## wurtzite ZnO, Cu atom occupying a Zn lattice site adjacent to a S atom occupying an O lattice site (CuZn–SO), charge +2, spin 1/2, about C1 symmetry, nucleus: O with 4 Zn at 1.94 to 1.98 Å, 4.84 Å from the atom with the most spin
DD-PBE0 on HSE06 geometries results
isotropic hyperfine parameter a for ¹⁷O: -3.59 MHz
axial component of the ¹⁷O hyperfine tensor, (A∥ − A$_{iso}$)/2: -2.01 MHz
electric quadrupole interaction constant eQV_zz/h of O-17: 0.78 MHz
atomic spin population (Voronoi partitioning): 0.011 electrons

## beta-Ga$_{2}$O$_{3}$ (C2/m), Al atom occupying a Ga lattice site adjacent to a Mg atom occupying a Ga lattice site (AlGa–MgGa), charge +1, spin 1, on the Ga site with 6 O at a mean 2.00 Å and the Ga site with 6 O at a mean 2.00 Å, about C1 symmetry, nucleus: O with 2 Ga at 1.86 to 1.87 Å and 1 Al at 1.88 Å, 5.12 Å from the atom with the most spin
r2SCAN on HSE06 geometries results
remark: in a test radical the isotropic part was over 25% off the all-electron value
isotropic hyperfine parameter a for ¹⁷O: -7.18 MHz
axial component of the ¹⁷O hyperfine tensor, (A∥ − A$_{iso}$)/2: -7.19 MHz

## amorphous In-Ga-Zn oxide (In:Ga:Zn = 1:3:2), Ga atom (bonded to 4 O; 3.64 Å from the defect) at interstitial H (charge -1; as a hydroxyl; nearest metals Ga at 2.5 Å, Zn at 2.5 Å, Zn at 2.6 Å, Ga at 2.7 Å and In at 2.9 Å)
LAK on r2SCAN geometries results
remark: such values missed their lab check; a learned potential made the glass; metals trap two of the electrons, and in HSE06 such forms are almost never as stable as charge +1; includes a lasting rearrangement of the glass; the sign means little, as η is near 1
nuclear quadrupole coupling constant C_Q of ⁷¹Ga: -19.7 MHz

## luzonite Ga$_{0.75}$Al$_{0.25}$As, Hf atom occupying a Ga lattice site (HfGa), chemically ordered alloy
HSE06 hybrid DFT results
remark: this method missed its lab check
highest stable charge q: 1 e
q$_{min}$ (lowest stable charge state): 0.00 e

## amorphous In-Ga-Zn oxide (In:Ga:Zn = 2:1:3), In atom (with a share of the trapped electrons; neighbours O at 2.17, 2.21 and 2.23 Å; nearest metal Zn at 2.85 Å; 1.56 Å from the defect) at an O vacancy holding one H (charge -1; as H on metal; the missing O was bonded to 1 In and 3 Zn; nearest metals In at 1.6 Å, Zn at 2.0 Å, Zn at 2.0 Å, Zn at 2.2 Å and Zn at 3.1 Å)
r2SCAN meta-GGA results
remark: such values missed their lab check, which had only other elements; a learned potential made the glass; it may ionize in a larger cell; metals trap two of the electrons, and in HSE06 such forms are almost never as stable as charge +1
¹¹⁵In NQCC (C_Q): -229 MHz
electric-field-gradient (EFG) asymmetry η: 0.65

## Co_i in amorphous AlN, net charge 0, mean of the cells
r2SCAN meta-GGA results
remark: not checked against measurements; a learned potential made the glass; a lower path may be missing
energy barrier to migrate 10 Å from the most stable site: 2.63 eV

## beta-Si$_{3}$N$_{4}$, Hf atom occupying a Si lattice site adjacent to a Mg atom occupying a Si lattice site (HfSi–MgSi), total magnetization (μB): 1 for q = -1, 0 for q = -2
DD-r2SCAN results
remark: such values missed their lab check
E$_{em}$^vert (e⁻ capture, initial q = -1): 3.90 eV
vertical optical transition energy for electron ionization at q = -2: 5.68 eV
vertical photoluminescence energy for hole capture at charge -2: 1.27 eV
vertical valence-band-to-defect transition energy, initial charge -1: 3.05 eV

## tin-doped cubic BN (space group F-43m), 1.56% B-site substitution, 1.3×10²¹ cm⁻³, periodic dopants in the neutral charge state, lattice vectors of the r2SCAN-relaxed undoped host, spin-orbit effects omitted
TASK on r2SCAN geometries results
remark: not checked against measurements
ΔE$_{VBM}$ (doped minus undoped, host cores aligned): -0.013 eV
spectral weight P$_{Km}$(k) of the valence band edge state: 97 %
Sn character of the VBM: 1.0 %
doping-induced conduction band edge shift (aligned at the host cores): -0.125 eV
spectral weight retained by the conduction band edge: 98 %
Sn-projected weight of the conduction-band edge: 7.8 %

## Si$_{27}$C$_{18}$O$_{45}$H$_{54}$ model of porous organosilicate glass (SiCOH) with two methyls for every three silicon atoms, one NO molecule, most stable site in a single supercell, center 2.9 Å from the nearest unperturbed host atom, shortest guest–host distance d(O–H) = 2.90 Å, static
r2SCAN+rVV10 results
remark: the glass is a bond-switching model; the search can miss sites where the gas takes an electron or reacts
total Bader charge of the molecule: -0.01 e
molecular spin moment ratio μ$_{mol}$/μ$_{free}$: 0.99
length of the intramolecular bond (r$_{intra}$): 1.166 angstrom
max. glass-atom displacement: 0.10 angstrom
distortion energy of the glass matrix: 0.00 eV

## amorphous Ga-Zn oxide (Ga:Zn = 2:1), Zn atom (bonded to 4 O; 3.50 Å from the defect) at an O vacancy holding one H (charge -1; as H on metal; the missing O was bonded to 2 Ga and 2 Zn; nearest metals Ga at 1.6 Å, Ga at 2.1 Å, Zn at 2.4 Å, Zn at 3.3 Å and Zn at 3.4 Å)
LAK on r2SCAN geometries results
remark: such values missed their lab check; a learned potential made the glass; metals trap two of the electrons; includes a lasting rearrangement of the glass; the sign means little, as η is near 1
C_Q (e²qQ/h) of ⁶⁷Zn: 14.3 MHz

## Pmc21 MgZnO$_{2}$ doped with 1.3×10^21 cm^-3 Hf on Zn sites (6.25% substitution), ordered-alloy model without spin-orbit coupling, periodic arrangement of neutral dopant atoms, undoped bulk r2SCAN cell dimensions
LAK on r2SCAN geometries results
remark: not checked against measurements
calculated in-gap impurity band centroid above the valence band edge: 2.91 eV
calculated E$_{min}$ − E$_{VBM}$ for the impurity band in the gap: 2.46 eV
calculated energy above the VBM of the top of the impurity band in the bandgap: 3.02 eV
filling fraction of the dopant-induced band in the gap: 100 %
Hf site-projected character of the impurity band (IB) within the bandgap: 3 %
percentage of the dopant-induced band in the gap residing on the atoms next to hafnium: 2 %

## O vacancy near the interface of an amorphous HfO$_{2}$ layer on a MoS$_{2}$ monolayer, at a depth of 5.0 Å in amorphous HfO$_{2}$ from interface 2, 3-fold coordinated by Hf
HISS results
remark: one site in one model; one charge is only metastable; the same calculation in HSE06 missed its lab check
+1/0 transition energy above the valence-band top of single-layer MoS$_{2}$: 2.97 eV

## interstitial O in amorphous Ga-Zn oxide (Ga:Zn = 1:2), at a site where it rests at charge 0 as a peroxide ion, with O bonded to Ga at 1.89 Å, Zn at 1.98 Å, and O bonded to Zn at 1.96 Å, Zn at 1.98 Å
HSE06 hybrid DFT results
remark: a learned potential made the glass; not checked against measurements, and a related check on crystals missed; a single hole may be bound too weakly; one site in one model; includes a lasting rearrangement of the glass; a lower form of another sort isn't counted
effective U of the defect: -0.67 eV

## Ag in place of one Ni atom 1.6 Å below the Ni/Si-terminated NiSi(010) surface, axes b < a < c
r2SCAN+rVV10 on rescaled rev-vdW-DF2 geometries results
remark: the same calculation in rev-vdW-DF2 missed its lab check on pure metals; metastable, as the impurity lies lower away from the site
formation energy of substitutional Ag on the Ni site, referenced to solid Ag and ferromagnetic solid Ni: 2.41 eV
ΔE$_{seg}$ (this site minus the equivalent site at 5.0 Å depth): -0.09 eV

## Ni$_{2}$Al$_{3}$ (P$\bar{3}$m1), Nb atom occupying a Ni lattice site (NbNi)
r2SCAN meta-GGA results
remark: not checked against measurements; may not be converged with the cell's size
defect formation energy of dissolved Nb, chemical potentials fixed by bulk Nb and bulk Ni: 3.95 eV

## amorphous InGaO_x (In/Ga = 3/1), In atom (bonded to 6 O; 3.92 Å from the defect) at interstitial H (charge -1; as a hydroxyl; nearest metals Ga at 2.3 Å, Ga at 2.4 Å, In at 2.8 Å, In at 3.0 Å and In at 3.1 Å)
HSE06 on r2SCAN geometries results
remark: such values missed their lab check, which had only other elements; a learned potential made the glass; it may ionize in a larger cell; metals trap two of the electrons, and in HSE06 such forms are almost never as stable as charge +1
¹¹⁵In NQCC (C_Q): -241 MHz

## amorphous Ga-Zn oxide (Ga:Zn = 5:1), O atom (bonded to 3 Ga; 3.23 Å from the defect) at interstitial H (charge -1; as a hydroxyl; nearest metals Ga at 2.5 Å, Zn at 2.6 Å, Ga at 2.7 Å, Zn at 2.8 Å and Ga at 3.0 Å)
HSE06 on r2SCAN geometries results
remark: such values missed their lab check; a learned potential made the glass; metals trap two of the electrons
¹⁷O C_Q: 5.32 MHz

## Al3Zr (I4/mmm), free-standing 0.83 nm thick (101) film, D023 structure, 17 atomic layers, both faces Al-terminated and cut 0.49 Å above the next Al layer, 300 K, current along [1-1-1]
PBEsol on rescaled r2SCAN geometries results
remark: not checked against measurements
ballistic Landauer conductance per width: 3.59 G₀/nm
specific ballistic conductance G$_{b}$/A: 0.337 ×10¹⁵ S/m²
(G$_{bal}$/A)/(G$_{bal}$/A)_bulk: 1.07
conductivity ratio σ/σ$_{bulk}$ assuming equal, constant relaxation times: 0.457

## TiSi$_{2}$ (Cmcm), Zr atom occupying a Ti lattice site (ZrTi), chemical potentials bounded by the elemental phases or spontaneous vacancy formation, competing compounds not considered
RPBE on r2SCAN geometries results
remark: not checked against measurements
heat of solution of bulk zirconium at the Ti-rich limit: -0.22 eV
heat of solution of bulk zirconium at the Si-rich limit: -1.60 eV

## amorphous InZnO_x (In/Zn = 1/3), In atom (with a share of the trapped electrons; neighbours O at 2.16, 2.19 and 2.40 Å; H at 2.00 Å; nearest metal In at 2.84 Å; 1.63 Å from the defect) at an O vacancy holding one H (charge -1; as H on metal; the missing O was bonded to 3 In and 1 Zn; nearest metals In at 1.6 Å, In at 2.0 Å, Zn at 2.3 Å, In at 2.7 Å and In at 3.6 Å)
r2SCAN meta-GGA results
remark: not checked against measurements; a learned potential made the glass; it may ionize in a larger cell; metals trap two of the electrons, and in HSE06 such forms are almost never as stable as charge +1; without the cell's charged background, about 0.2 eV higher per unit of positive charge; with the core hole its sign may differ
initial-state contribution to the In 1s binding energy shift from the average over In atoms in the defect-free film: 0.18 eV
defect-induced initial-state shift in the In 1s binding energy of the same atom: 0.20 eV

## cubic BAs, As vacancy adjacent to an interstitial H atom (V$_{As}$–H$_{i}$), charge +1, C3v symmetry, local vibrational mode: the 2nd highest of 3 found about its light atoms, a bend or wag of H across its bond to B, 2-fold degenerate
r2SCAN meta-GGA results
fraction of the mode's kinetic energy localized on the defect's H atom: 0.78
mode KE fraction on one B (1.20 Å from defect H): 0.19

## CH$_{3}$* → CH$_{2}$* + H* on CH$_{3}$-precovered Ir(211) (8.2 CH$_{3}$/nm²), A = 1.09 nm²
rev-vdW-DF2 results
remark: this method missed its lab check on clean surfaces' barriers; the layer rearranges into a higher form than its reference, and a lower one may exist; the barrier may be too high, as the path starts above the reactants' lowest state
reverse barrier referenced to the products adsorbed separately: 0.64 eV

## amorphous InGaO_x (In/Ga = 1/1), O atom (bonded to 2 In and 1 Ga; 3.68 Å from the defect) at an O vacancy (charge 0; the missing O was bonded to 1 In and 2 Ga; nearest metals In at 1.5 Å, Ga at 1.8 Å, Ga at 2.5 Å, Ga at 3.0 Å and Ga at 3.6 Å)
r2SCAN meta-GGA results
remark: such values missed their lab check; a learned potential made the glass
¹⁷O C_Q: 4.14 MHz
electric-field-gradient (EFG) asymmetry η: 0.56

## BN (F$\bar{4}$3m), O atom occupying a N lattice site adjacent to a S atom occupying a N lattice site (ON–SN), charge +1, spin 1/2, about Cs symmetry, nucleus: S with 4 B at 1.70 to 1.79 Å, part of the defect, 1.7 Å from the atom with the most spin
DD-PBE0 on HSE06 geometries results
remark: this charge is never the stable one; the isotropic part lacks core polarization
isotropic component of the sulfur-33 hyperfine interaction: -13.9 MHz
³³S axial hyperfine coupling constant b (where A∥ = a + 2b): -0.76 MHz